Simulation summary

At the rev-vdW-DF2 level, WSn2S6 [C2/m] (+1% uniaxial strain along [010]) shows a D(E) averaged from about 0.2 eV below to about 0.2 eV above EF of 0.506 states/eV per atom, a ΔE vs. the undeformed cell of 0.519 meV atom⁻¹ and a uniaxial stress (tension positive) of 0.963 GPa.